Computed values

When Sc4Au2O (I4/mmm) is calculated with r2SCAN meta-GGA, the CIELAB lightness L* is 74, the a* coordinate in CIELAB color space is -5, the CIELAB yellow-blue coordinate b* is -2 and the colour coordinate C* (CIELAB) is 6.
We ran r2SCAN meta-GGA on KB6 (Pm-3m) and found that its CIELAB lightness L* is 45, its a* coordinate in CIELAB color space is 70, its CIELAB yellow-blue coordinate b* is 15 and its colour coordinate C* (CIELAB) is 71.
When RuRh3Pt4 (C2/m) is calculated with r2SCAN meta-GGA, the CIELAB lightness L* is 92, the a* coordinate in CIELAB color space is 0.00, the CIELAB yellow-blue coordinate b* is 3 and the colour coordinate C* (CIELAB) is 3.
When Zr3Ru2Pt (P4/mmm) is calculated with r2SCAN meta-GGA, the CIELAB lightness L* is 74, the a* coordinate in CIELAB color space is 3, the CIELAB yellow-blue coordinate b* is 2 and the colour coordinate C* (CIELAB) is 3.